First-principles data

1. ordered Mg0.5Hg0.5Se in P-4m2: r2SCAN+rVV10 avg. Bader vol. (Mg) 6.9 Å³, avg. Bader vol. (Hg) 26.9 Å³, avg. Bader vol. (Se) 38.0 Å³
2. Sr2TiMoO6 in P21/c: r2SCAN+U avg. Bader vol. (Sr) 15.7 Å³, avg. Bader vol. (Ti) 6.7 Å³, avg. Bader vol. (Mo) 10.1 Å³, avg. Bader vol. (O) 12.6 Å³
3. Sr8AuSb5 in I-4: r2SCAN+rVV10 avg. Bader vol. (Sr) 21.6 Å³, avg. Bader vol. (Au) 45.2 Å³, avg. Bader vol. (Sb) 53.8 Å³
4. Ba4Au3Sn in Pmm2: DFT (r2SCAN) avg. Bader vol. (Ba) 31.3 Å³, avg. Bader vol. (Au) 38.5 Å³, avg. Bader vol. (Sn) 42.0 Å³
5. La2Pt3Zn5 in Ibam: DFT (r2SCAN) avg. Bader vol. (La) 21.6 Å³, avg. Bader vol. (Pt) 24.7 Å³, avg. Bader vol. (Zn) 14.9 Å³
6. Rb4CaBr6 in R-3c: r2SCAN+rVV10 avg. Bader vol. (Rb) 28.7 Å³, avg. Bader vol. (Ca) 13.5 Å³, avg. Bader vol. (Br) 43.1 Å³
7. Ba2OI2 in Ibam: r2SCAN+rVV10 avg. Bader vol. (Ba) 28.3 Å³, avg. Bader vol. (O) 16.4 Å³, avg. Bader vol. (I) 52.1 Å³
8. Hg3Ta2(SO4)F10 in Fdd2: r2SCAN+rVV10 avg. Bader vol. (Hg) 25.8 Å³, avg. Bader vol. (Ta) 8.7 Å³, avg. Bader vol. (S) 3.4 Å³, avg. Bader vol. (O) 15.0 Å³, avg. Bader vol. (F) 15.3 Å³
9. V3NiAu in I4mm: DFT (r2SCAN) avg. Bader vol. (V) 11.8 Å³, avg. Bader vol. (Ni) 12.9 Å³, avg. Bader vol. (Au) 19.4 Å³
10. BaPd2Ga2 in P21/c: DFT (r2SCAN) avg. Bader vol. (Ba) 28.1 Å³, avg. Bader vol. (Pd) 23.7 Å³, avg. Bader vol. (Ga) 19.6 Å³
11. Ni2CuAl in Cmmm: DFT (r2SCAN) avg. Bader vol. (Ni) 14.0 Å³, avg. Bader vol. (Cu) 11.4 Å³, avg. Bader vol. (Al) 5.7 Å³
12. Hf2Pd3Hg in P4mm: DFT (r2SCAN) avg. Bader vol. (Hf) 13.3 Å³, avg. Bader vol. (Pd) 19.3 Å³, avg. Bader vol. (Hg) 21.5 Å³
13. Sr3Y2BiCu3FeO12 in Amm2: r2SCAN+U avg. Bader vol. (Sr) 16.4 Å³, avg. Bader vol. (Y) 11.8 Å³, avg. Bader vol. (Bi) 20.1 Å³, avg. Bader vol. (Cu) 9.5 Å³, avg. Bader vol. (Fe) 8.1 Å³, avg. Bader vol. (O) 13.1 Å³
14. PbMo3(BO3)4 in C2: r2SCAN+U avg. Bader vol. (Pb) 20.0 Å³, avg. Bader vol. (Mo) 12.0 Å³, avg. Bader vol. (B) 1.5 Å³, avg. Bader vol. (O) 13.5 Å³
15. Sc2TiCo2 in C2/c: DFT (r2SCAN) avg. Bader vol. (Sc) 11.9 Å³, avg. Bader vol. (Ti) 14.2 Å³, avg. Bader vol. (Co) 22.2 Å³
16. Mg5Al(OH)13·4H2O in P1: r2SCAN+rVV10 avg. Bader vol. (Mg) 4.6 Å³, avg. Bader vol. (Al) 3.3 Å³, avg. Bader vol. (O) 16.4 Å³, avg. Bader vol. (H) 2.2 Å³
17. allabogdanite (diiron phosphide) in Pnma: DFT (r2SCAN) avg. Bader vol. (Fe) 9.9 Å³, avg. Bader vol. (P) 13.5 Å³
18. La3Mg2Pd4 in C2/m: DFT (r2SCAN) avg. Bader vol. (La) 24.4 Å³, avg. Bader vol. (Mg) 8.5 Å³, avg. Bader vol. (Pd) 30.4 Å³
19. Sc3ZnC in Imma: DFT (r2SCAN) avg. Bader vol. (Sc) 12.2 Å³, avg. Bader vol. (Zn) 34.7 Å³, avg. Bader vol. (C) 18.3 Å³
20. BaCd(SO4)2 in C2/m: DFT (r2SCAN) avg. Bader vol. (Ba) 25.3 Å³, avg. Bader vol. (Cd) 14.3 Å³, avg. Bader vol. (S) 3.6 Å³, avg. Bader vol. (O) 16.2 Å³
21. RaCu2O4 in I41/a: DFT (r2SCAN) avg. Bader vol. (Ra) 26.1 Å³, avg. Bader vol. (Cu) 10.4 Å³, avg. Bader vol. (O) 12.6 Å³
22. C11H11N3S2 in P-1: r2SCAN+rVV10 avg. Bader vol. (C) 9.5 Å³, avg. Bader vol. (H) 6.7 Å³, avg. Bader vol. (N) 12.2 Å³, avg. Bader vol. (S) 28.0 Å³
23. SrCa6Sn3N2 in Cmmm: DFT (r2SCAN) avg. Bader vol. (Sr) 19.1 Å³, avg. Bader vol. (Ca) 15.1 Å³, avg. Bader vol. (Sn) 48.6 Å³, avg. Bader vol. (N) 20.8 Å³
24. Mg2Pd3Ga2 in C2/m: DFT (r2SCAN) avg. Bader vol. (Mg) 5.7 Å³, avg. Bader vol. (Pd) 23.3 Å³, avg. Bader vol. (Ga) 16.7 Å³